Computed values

Q: What does DFT (r2SCAN) give for a neutral vacancy on the cesium sublattice in Cs$_{2}$O (R$\bar{3}$m) (O-rich environment, 36 atoms per supercell) (remark: doubtful: it includes the strain energy of another functional's geometry)?
A: The defect formation energy is 0.57 eV.

Task: estimate the DFT (PBEsol) result for the (001) surface of FeNi2 (P2/m) (18.1 Å film).
Answer: calculated band gap 0.00 eV